Calculated properties

Fe5Co3Pt2(110) (#123), slab thickness = 7.7 Å; HISS; mean density of states in a window of roughly ±0.2 eV centred on E_F: 0.167 states/eV per atom; maximum local spin moment: 3.553 Bohr magnetons
Na6OTe2 (#164); r²SCAN+D4; electron band mass: 0.24 m0
Pd2Au2Ag3 (#12); SCAN+rVV10; calculated E_gap: 0.0 eV
Fe3N2(001) (#62), slab thickness = 5.5 Å; r²SCAN; net magnetization: 1.7 μB/atom
Hf3ZrBi2P2(11-20) (#156), slab thickness = 7.6 Å; r²SCAN; surface energy: 1.5 J/m^2
AgHg2AlSe4 (I-42m); r²SCAN; formation energy from the elements: -0.5 eV/atom
Ba2WInO6 (#225), calcium-for-barium substitution (CaBa), 1 in every 8 substituted; GGA-PBEsol; ΔE_sub: 0.9 eV
Ta3TiC2Sn2 (#156); HSE; calculated E_gap: 0.0 eV
aluminate sodalite Cd4Al6O12S, neutral aluminum-on-cadmium antisite defect (AlCd), periodic cell with 46 atoms; DFT-LDA; calculated width of the largest electronic gap close to E_F: 2.493 eV; calculated gap between the highest occupied and lowest unoccupied levels: 0.000 eV
Mo2SiGe3 (#8), neutral vacant silicon site (VSi), periodic cell with 36 atoms; DFT-LDA; mean density of states in a window of roughly ±0.4 eV centred on E_F: 0.385 states/eV per atom
Mo2CoNiSi2 (#160); PET-OMat-S (machine-learned potential); G_H: 45.89 GPa; polycrystalline Young's modulus (Hill): 126.8 GPa; elastic tensor component C11: 235.0 GPa; elastic tensor component C12: 151.6 GPa; elastic tensor component C13: 148.4 GPa; elastic tensor component C33: 237.2 GPa
Cu4Ga3AlO8 (#10), neutral vacant gallium site (VGa) (site 1 of 3), periodic cell with 32 atoms; r²SCAN+D3(BJ); total spin magnetic moment of the cell: 3 Bohr magnetons; maximum local spin moment: 0.230 Bohr magnetons